DFT results

bare (110) face of molybdenum, MoO2Cl2 adsorbed on a full inhibitor layer of 1,2,4-triazole (bound by triazole → C2H3N3*; 2.6 per nm²), less one molecule per cell,, at a gas pressure of 10 Pa, in a 1.54 nm² simulation cell
functional: transition-state theory on rev-vdW-DF2//r2SCAN+rVV10
remark: not checked against measurements; with estimated vibrations
log10 θ<sub>eq</sub> of the intact molecule at 400 °C, neglecting reactions: 0.0

gas-phase reaction S(OEt)2 → S(OH)(OEt) + C2H4
functional: transition-state theory on PBE0-D3(BJ)//ωB97M-V
remark: not checked against measurements
log10[k∞(200 °C)/s⁻¹]: -11.6
log10[k∞(300 °C)/s⁻¹]: -7.1
log10[k∞(400 °C)/s⁻¹]: -4.0

gas-phase dissociative ionization e⁻ + SiMe2(NC4H8) → SiMe2 + NC4H8⁺ (rearranged) + 2 e⁻, ligand: pyrrolidino
functional: PBE0-D3(BJ)//ωB97X-D3(BJ)
remark: not checked against measurements
thermodynamic energy threshold E<sub>thr</sub> at 0 K: 8.23 eV

third transition state for cleavage of the Si–O bond in the SiO<sub>2</sub> cluster model Si(OSiH<sub>3</sub>)<sub>3</sub>-OSiH<sub>3</sub> by HF<sub>2</sub>⁻ in aqueous solution, 3 further explicit waters, etchant at 1 mol/L, associative path; at this point: Si-O breaks
functional: ωB97M-V/SMD//B3LYP-D4
Si-O Wiberg bond order (bond to the leaving group): 0.22
IAO-derived charge of the silicon center: 1.94 e
leaving O atom charge (IAO): -0.88 e

amorphous InGaZnO4 of low density (4.75 g/cm³), Zn atom (bonded to 4 O; 2.79 Å from the defect) at interstitial H (charge -1; as a hydroxyl; nearest metals Zn at 2.6 Å, In at 2.7 Å, Ga at 2.7 Å, Zn at 2.8 Å and Ga at 2.9 Å)
functional: r2SCAN
remark: not checked against measurements; a learned potential made the glass; metals trap two of the electrons, and in HSE06 such forms are almost never as stable as charge +1; includes a lasting rearrangement of the glass; without the cell's charged background, about 0.2 eV higher per unit of positive charge; with the core hole its sign may differ
initial-state Zn 1s core-level binding energy shift relative to the Zn average in the defect-free film: -0.62 eV
Zn 1s binding energy shift in the initial-state approximation, relative to the same atom without the defect: 0.00 eV

gaseous Ga2(NMe2)4(Me)2 in the saturated vapor over solid Ga2(NMe2)4(Me)2, molecular crystal, P21/c, Z = 4 (primitive cell), ordered model of the disordered structure
functional: rev-vdW-DF2
remark: this method missed its lab check on differences between like compounds; melting and decomposition are ignored; this method overstates metal-organics' vapor pressures, on average over tenfold; this functional's sublimation energies depend on the pseudopotentials
mole fraction in the saturated vapor at a total pressure of 1 Torr: 1

TaC [Fm-3m], F trapped at a vacancy of Ta
functional: r2SCAN
remark: not checked against measurements
log10 of the vacancy concentration per host atom required to trap 50% of the F at 100 °C: -38.9
log10 of the vacancy concentration per host atom required to trap 50% of the F at 400 °C: -21.9
log10 of the vacancy concentration per host atom required to trap 50% of the F at 800 °C: -14.0

amorphous-phase In<sub>2</sub>O<sub>3</sub>, O atom (bonded to 4 In; 3.86 Å from the defect) at an O vacancy holding two H (charge 0; as two H on metals; the missing O was bonded to 4 In; nearest metals In at 1.8 Å, In at 2.4 Å, In at 2.5 Å, In at 3.1 Å and In at 3.7 Å)
functional: LAK on r2SCAN geometries
remark: such values missed their lab check; a learned potential made the glass
electric quadrupole coupling constant C_Q of the O-17 nucleus: -1.11 MHz

zero-bias MIM junction of FE ZrO<sub>2</sub>(001) (Pca2_1) with Pt(111) on both sides, 8 cation layers, mismatch taken up by straining the fcc Pt, abrupt interfaces, no domain walls, P = 0 taken at cubic fluorite
functional: HSE06 band edges on the r2SCAN+rVV10 line-up
remark: this method missed its lab check; the electrode is strained by up to 5.3%; an electrode reconstructed
n-type Schottky barrier with polarisation pointing away from the interface: 3.03 eV
electron SBH at the interface on the head side of the polarization vector: 3.12 eV
Φ<sub>p</sub> (P pointing away from the interface): 2.49 eV
hole Schottky barrier height with polarization pointing toward the interface: 2.40 eV

amorphous SiO<sub>2</sub> with 4.1 OH per 100 Å² of surface, reaction O-[C6H15Si]* + MoCl5 → O-MoCl4* + [C6H15Si]Cl at a full inhibitor layer of (tert-butyl)(dimethylamino)dimethylsilane (bound by SiMe2(tBu)(NMe2) + H* → SiC6H15* + C2H7N; 2.1 per nm²), less one molecule per cell,, at a gas pressure of 10 Pa, in a 1.45 nm² simulation cell
functional: transition-state theory on HSE06-D3(BJ)//r2SCAN+rVV10
remark: not checked against measurements; one patch of a glass that a learned potential made; the slab has a lower form; with estimated vibrations
log10 k<sub>fwd</sub> (k<sub>fwd</sub> in s⁻¹, adsorbed reactant) at 400 °C: -1.9

HfRhSi [Pnma, orthorhombic], geometry optimized at the r²SCAN level, axis convention b < a < c
functional: HSE06
ρλ along the a axis at constant λ: 21.6 ×10⁻¹⁶ Ω m²
resistivity–mean free path product for transport along b, constant-λ approximation: 15.9 ×10⁻¹⁶ Ω m²
(ρ₀λ)_c, constant mean free path: 14.6 ×10⁻¹⁶ Ω m²
ρ<sub>0λ</sub> from the directionally averaged conductivity in the constant-mean-free-path approximation: 16.9 ×10⁻¹⁶ Ω m²

gas-phase dissociative ionization e⁻ + C2F5CH=CH2 → C2F5 + C2H3⁺ + 2 e⁻, parent molecule: 3,3,4,4,4-pentafluoro-1-butene
functional: B2GP-PLYP-D3(BJ)//ωB97X-D3(BJ)
remark: this method's mean absolute error is over its lab check's limit
thermodynamic energy threshold E<sub>thr</sub> at 0 K: 13.05 eV